Formula; Space group; Method; Result
K2Li2US4; C2/m; r2SCAN shifted to the HSE06 gap; "static index of refraction (electronic only) 2.01; electronic contribution to the dielectric constant 4.05; index of refraction n for 589 nm light 2.09; birefringence in the long-wavelength limit 0.164; birefringence at 589 nm 0.229; reciprocal dispersive power 15"
NiFeF4; Pnc2; r2SCAN+U shifted to the HSE06 gap; "static index of refraction (electronic only) 1.56; electronic contribution to the dielectric constant 2.43; index of refraction n for 589 nm light 1.57; birefringence in the long-wavelength limit 0.020; birefringence at 589 nm 0.021; reciprocal dispersive power 55"
HfVO4; P2/c; r2SCAN+U shifted to the HSE06 gap; "static index of refraction (electronic only) 2.26; electronic contribution to the dielectric constant 5.10; index of refraction n for 589 nm light 2.32; birefringence in the long-wavelength limit 0.133; birefringence at 589 nm 0.145; reciprocal dispersive power 25"
K3Rh3NpS8; R-3m; r2SCAN shifted to the HSE06 gap; "static index of refraction (electronic only) 2.66; electronic contribution to the dielectric constant 7.07; index of refraction n for 589 nm light 2.97; birefringence in the long-wavelength limit 0.402; birefringence at 589 nm 0.612; photon energy at which the direct absorption coefficient reaches 1 μm⁻¹ 2.27 eV"
Li3HF2; P3m1; r2SCAN shifted to the HSE06 gap; "static index of refraction (electronic only) 1.44; electronic contribution to the dielectric constant 2.08; index of refraction n for 589 nm light 1.46; birefringence in the long-wavelength limit 0.026; birefringence at 589 nm 0.031; reciprocal dispersive power 42"
CeYBr5; P21/m; r2SCAN+rVV10 shifted to the HSE06 gap; "static index of refraction (electronic only) 2.45; electronic contribution to the dielectric constant 6.01; index of refraction n for 589 nm light 2.27; birefringence in the long-wavelength limit 0.754; birefringence at 589 nm 0.347; photon energy at which the direct absorption coefficient reaches 1 μm⁻¹ 1.10 eV"
C4H11NO2; P21/c; r2SCAN+rVV10 shifted to the HSE06 gap; "static index of refraction (electronic only) 1.57; electronic contribution to the dielectric constant 2.45; index of refraction n for 589 nm light 1.58; birefringence in the long-wavelength limit 0.006; birefringence at 589 nm 0.005; reciprocal dispersive power 73"
NaNiH3; Pm-3m; r2SCAN shifted to the HSE06 gap; "static index of refraction (electronic only) 2.95; electronic contribution to the dielectric constant 8.69; index of refraction n for 589 nm light 3.46; photon energy at which the direct absorption coefficient reaches 1 μm⁻¹ 3.17 eV; calculated E_onset − Eg 1.00 eV; photon energy at which the direct absorption coefficient reaches 10 μm⁻¹ 3.17 eV"
Gd3AlCrS7; P1; r2SCAN shifted to the HSE06 gap; "static index of refraction (electronic only) 2.53; electronic contribution to the dielectric constant 6.38; index of refraction n for 589 nm light 2.76; birefringence in the long-wavelength limit 0.103; birefringence at 589 nm 0.388; photon energy at which the direct absorption coefficient reaches 1 μm⁻¹ 1.95 eV"
Ag2MgGeSe4; I-4; r2SCAN+rVV10 shifted to the HSE06 gap; "static index of refraction (electronic only) 2.61; electronic contribution to the dielectric constant 6.79; index of refraction n for 589 nm light 2.98; birefringence in the long-wavelength limit 0.031; birefringence at 589 nm 0.096; photon energy at which the direct absorption coefficient reaches 1 μm⁻¹ 1.72 eV"
C20H10Cl2N2; C2/c; r2SCAN+rVV10 shifted to the HSE06 gap; "static index of refraction (electronic only) 2.06; electronic contribution to the dielectric constant 4.23; index of refraction n for 589 nm light 2.26; birefringence in the long-wavelength limit 0.866; birefringence at 589 nm 1.179; photon energy at which the direct absorption coefficient reaches 1 μm⁻¹ 2.40 eV"
MnAlTeO6; C2/c; r2SCAN+U shifted to the HSE06 gap; "static index of refraction (electronic only) 2.11; electronic contribution to the dielectric constant 4.45; index of refraction n for 589 nm light 2.27; birefringence in the long-wavelength limit 0.036; birefringence at 589 nm 0.092; photon energy at which the direct absorption coefficient reaches 1 μm⁻¹ 2.45 eV"
LaMoO4; P4/nbm; r2SCAN+U shifted to the HSE06 gap; "static index of refraction (electronic only) 2.21; electronic contribution to the dielectric constant 4.90; index of refraction n for 589 nm light 2.29; birefringence in the long-wavelength limit 0.087; birefringence at 589 nm 0.081; photon energy at which the direct absorption coefficient reaches 1 μm⁻¹ 3.14 eV"
Na2Pd(SeO4)2; P-1; r2SCAN shifted to the HSE06 gap; "static index of refraction (electronic only) 1.72; electronic contribution to the dielectric constant 2.97; index of refraction n for 589 nm light 1.75; birefringence in the long-wavelength limit 0.139; birefringence at 589 nm 0.155; reciprocal dispersive power 33"
LiInSiF6; P312; r2SCAN shifted to the HSE06 gap; "static index of refraction (electronic only) 1.55; electronic contribution to the dielectric constant 2.40; index of refraction n for 589 nm light 1.58; birefringence in the long-wavelength limit 0.033; birefringence at 589 nm 0.047; reciprocal dispersive power 26"
Na4CaSi2Se6; C2; r2SCAN shifted to the HSE06 gap; "static index of refraction (electronic only) 2.19; electronic contribution to the dielectric constant 4.79; index of refraction n for 589 nm light 2.29; birefringence in the long-wavelength limit 0.108; birefringence at 589 nm 0.119; reciprocal dispersive power 15"